Simulation summary

According to PBEsol, CsRbHOBr [Cm] has a mean first-shell distance ⟨R⟩ for the Br site of 2.861 angstrom.